DFT results

Au1 Ba1 Sb1 Te3 (P2_1/m, #11), (010) surface, 6.7 Å thin film by HSE06 -> ionization potential 4.59 eV
H1 Te2 V1 (R3m, #160), two-dimensional crystal, 2 ML by HSE06+D3 -> ionization potential 5.19 eV
Ag2 Ge1 Hg1 Se4 (I-42m, #121), (100) surface, 8.8 Å thin film by HSE06 -> ionization potential 6.19 eV
Ba1 Bi1 Cu1 Se3 (P2_1/m, #11), (010) surface, 10.4 Å thin film by r2SCAN+SOC -> ionization potential 4.19 eV